First-principles data

harmonic transition-state theory on RPBE//rev-vdW-DF2 gives SiCl4* → SiCl3* + Cl* over Si-terminated C54-TiSi2(111) in the presence of 10.3 Cl per nm² (periodic surface cell of 1.36 square nanometres) (remark: the layer has a lower arrangement that the search missed; the barrier may be too high, as the path starts above the reactants' lowest state; the surface itself rearranges; counts from the reactant's rearranged layer; the top may be too high, as its layer is in a higher form than the reactant's; may include a further rebuilding of the surface; the barrier may be too low, as DFT didn't follow the whole path; may be too fast, as any rise to the separated fragments isn't counted) a log10(reaction probability per collision from the gas) at 300 °C, site blocking by the layer ignored of -28.6.

transition-state theory on rev-vdW-DF2//r2SCAN+rVV10 gives the reaction WF5* → WF4* + F* (further dissociation; following WF6 → WF5* + F*; the grafted W is bonded to four Ta of the surface) on bare Ta(110) (1.23 nm² cell) (remark: not checked against measurements; its electronic state is in doubt; the starting surface has a lower form) a log10[k(100 °C)/s⁻¹] of 9.1, a log10[k(200 °C)/s⁻¹] of 9.7, a log10[k(300 °C)/s⁻¹] of 10.1 and a log10[k(400 °C)/s⁻¹] of 10.4.

r2SCAN on HSE06 geometries gives a complex of Si-site vanadium and a vacant Si site in 4H-SiC [P63mc, #186] (4H polytype, charge -2, spin 1/2, on the hexagonal site of Si and the quasi-cubic site of Si, about C1 symmetry, nucleus: V with 4 C at 1.77 to 2.08 Å, part of the defect, 4.38 Å from the atom with the most spin) (remark: not checked against measurements; the ground state is unsure) a C_Q(⁵¹V) of 8.54 MHz.

harmonic transition-state theory on optB88-vdW//rev-vdW-DF2 gives the reaction AlH3(N(CH3)3)* → AlH3* + N(CH3)3* on Al/Rh-terminated RhAl(110) precovered with 15.8 Rh per nm² (1.01 nm² cell) (remark: the same calculation in rev-vdW-DF2 missed its lab check on clean surfaces' barriers; an adsorbed state may be short-lived; it may split as it lands; only an estimate, as no saddle converged; may be too fast, as any rise to the separated fragments isn't counted) a log10 k_fwd (s⁻¹) at 200 °C of -4.4, a log10 k_fwd (s⁻¹) at 300 °C of -1.3 and a log10 k_fwd (s⁻¹) at 400 °C of 0.8.

r2SCAN+rVV10//rev-vdW-DF2 gives AlI3* ⟶ AlI2* + I* on a 6.4 nm⁻² I-precovered, Al-terminated Al3Ti(110) surface (periodic surface cell of 1.4 square nanometres) (remark: the same calculation in rev-vdW-DF2 missed its lab check on clean surfaces' barriers; the layer has a lower arrangement that the search missed; the surface itself rearranges; the layer rearranges into a higher form than its reference, and a lower one may exist; only an estimate, as no saddle converged) an E_TS relative to the gas-phase reactant of 1.53 eV and a transition-state energy relative to that on the clean surface, both referenced to the gas phase of 4.00 eV.

PBEsol on rescaled r2SCAN geometries gives a freestanding (10-11) thin film (t = 0.45 nm) of Ti [P63/mmc, #194] (4 atomic layers, both surfaces Ti-terminated and cleaved 0.37 Å above the next layer, T = 300 K, transport along [1-210]) (remark: not checked against measurements; very sensitive to the Fermi level) a ballistic conductance per unit width at E − E_F = -0.2 eV of 2.07 G₀/nm, a ballistic conductance per unit width at E − E_F = -0.1 eV of 1.20 G₀/nm, a ballistic conductance per unit width at E − E_F = +0.1 eV of 3.04 G₀/nm and a ballistic conductance per unit width at E − E_F = +0.2 eV of 5.77 G₀/nm.

RPBE//rev-vdW-DF2 gives AlI3 adsorbed on (110)-oriented, Al/Co-terminated CoAl after prior adsorption of 3.3 I atoms per nm² (periodic surface cell of 0.91 square nanometres) (remark: the same calculation in rev-vdW-DF2 missed its lab check on clean surfaces) a chemisorption or physisorption energy (negative if bound) of -0.91 eV.

r2SCAN ΔSCF gives a Zn atom (neighbours O at 2.02, 2.04, 2.10, 2.11 and 2.13 Å; nearest metal Zn at 2.82 Å) in amorphous indium-zinc oxide (1:3 In:Zn) (sample 5, generated by quenching, no defect introduced) (remark: not checked against measurements; a learned potential made the glass) a Zn 2p BE shift vs. mean Zn BE of the defect-free film of 0.01 eV.